{"formula": "CaInN", "sg": "P4/nmm", "xc": "r2SCAN+rVV10", "density ρ [g/cm³]": 5.19, "crystal binding energy relative to isolated atoms [eV/atom]": 3.95, "density of states at the Fermi level [per eV per atom]": 0.12}
{"formula": "Cs3H3S2", "sg": "C2/m", "xc": "r2SCAN+rVV10", "density ρ [g/cm³]": 3.64, "energy above the lowest-energy combination of other phases [meV per atom]": 68, "crystal binding energy relative to isolated atoms [eV/atom]": 2.71}
{"formula": "AuSSb", "sg": "Pca21", "xc": "HSE", "calculated electronic band gap [eV]": 0.66}
{"formula": "Ag3SbTe4", "sg": "I-42m", "xc": "r²SCAN", "net magnetization [Bohr magnetons per atom]": 0.00}